Compound & System & Method & Remark & Total-energy change on adsorption per H$_{2}$O added to the pristine slab (negative if stabilizing) [eV] \\
\hline
free-standing (001) slab of tetragonal (P42/nmc) ZrO$_{2}$ with 6 cation layers & indexing cell 3.6 Å × 3.6 Å × 5.2 Å, H$_{2}$O uptake of 3 per 26 Å² per side & r²SCAN+rVV10 & this method missed its lab check; the film left that phase as it relaxed, and what it became depends on the search & -1.180 \\